compound & space group & case & theory & remark & result \\
\hline
the reaction SiBr2I2* → SiBr2I* + I* on Si-terminated ZrSi2(021) (axes c < a < b) & - & - & rev-vdW-DF2 & this method missed its lab check & E_TS − E_IS, with the adsorbed reactant as initial state 0.00 eV; transition-state energy referenced to the vapor-phase reactant -0.87 eV \\
layer of SiO2 on top of Si3N4 & - & Si atom (bonded to 4 N at 1.71 to 1.84 Å; 3.1 Å from the defect's centre; 6.9 Å into the amorphous Si3N4 from the other interface) at an N vacancy (charge -2; spin moment 1 μB; 4.6 Å into the amorphous Si3N4 from the interface) in a stack & r2SCAN ΔSCF on HSE06 geometries & atoms' shifts narrowly missed their lab check; one small model of the interface; the mean of any spin-split line; atoms move off their sites; the frozen core made Si's shifts 12% too large in test molecules & Si 2p core-level shift with respect to the mean binding energy in the interior of a-Si3N4 without the defect -0.76 eV \\
ordered Hf0.5Zr0.5O2 & Pc & nearest-neighbor Al_{Zr}–La_{Zr} pair, polar orthorhombic phase, alternating Hf/Zr (001) layers, charge state -1, S = 1/2, approximately C1 symmetry & DFT-HSE06 & this charge is never the stable one & spin population summed over all Al atoms -0.01 electrons; spin population summed over all Hf atoms -0.01 electrons; spin population summed over all La atoms 0.02 electrons; spin population summed over all O atoms 1.01 electrons; spin population summed over all Zr atoms -0.01 electrons \\
nitrided SiO2 film on the Si(001) substrate & - & Si atom (bonded to 1 O at 1.67 Å, 1 N at 1.71 Å and 2 Si at 2.34 Å; bonded to the added N; 1.2 Å into the Si from the interface) at a regular Si-Si bond with added NH (charge 0; 0.8 Å into the Si from the interface) in a stack & PBEsol ΔSCF on HSE06 geometries & atoms' shifts narrowly missed their lab check; one small model of the interface; the frozen core made Si's shifts 12% too large in test molecules & Si 2p CLS vs. the same atom with the defect absent 0.28 eV; initial-state component of the Si 2p CLS vs. the same atom in the defect-free cell -0.05 eV; contribution of final-state screening to the silicon 2p XPS shift compared with the same atom without the defect 0.33 eV \\
single Al adatom at a B-type step on Al(111) with Mn in every other edge site & - & - & transition-state theory on RPBE with PBEsol's prefactor & the same calculation in r2SCAN+rVV10 missed its lab check on barriers; the added element's arrangement is assumed & hop frequency per pathway along the bottom of the step at 25 °C 6300 s⁻¹; hop frequency per pathway along the bottom of the step at 100 °C 370000 s⁻¹; hop frequency per pathway along the bottom of the step at 250 °C 3.8e+07 s⁻¹; hop frequency per pathway along the bottom of the step at 400 °C 5e+08 s⁻¹ \\
As vacancy decorated with 2 F atoms in the interfacial region of Al2O3 on cation-terminated In0.5Ga0.5As(001) & - & 2.0 Å below interface 1 on the In0.5Ga0.5As side, top Al2O3/cation-terminated In0.5Ga0.5As(001) interface & DFT-HSE06 & one site in one model; a metastable level; this method missed its lab check & Fermi level position above the In0.5Ga0.5As VBM where the stable charge state changes between 0 and -1 0.36 eV \\
anatase (titanium dioxide) & - & point defect Ni_{Ti}, charge +2, spin 1, about C2 symmetry, nucleus: Ni with 6 O at 1.84 to 1.86 Å, part of the defect, 1.84 Å from the atom with the most spin & DFT-HSE06 & a lower, rearranged state exists & Voronoi spin population of the atom 0.003 electrons; net s-electron spin within the atom's projector augmented-wave sphere -0.005 electrons; p-projected spin magnetization within the atom's PAW sphere -0.009 electrons; integrated d spin density inside the atomic PAW sphere 0.010 electrons \\
gaseous Hf2(C6H15NSi)2(NMe2)4 in the saturated vapor over solid Hf2(C6H15NSi)2(NMe2)4 (C6H15NSi has SMILES CC[Si]([N-2])(CC)CC) & - & molecular crystal, space group P21/c, 2 formula units per primitive cell, hypothetical packing copied from the Ti analogue & r2SCAN-D4//rev-vdW-DF2 & the same calculation in rev-vdW-DF2 missed its lab check on differences between like compounds; melting and decomposition are ignored; this method overstates metal-organics' vapor pressures, on average over tenfold & mol. frac. at temp. where VP is 1 Torr 1 \\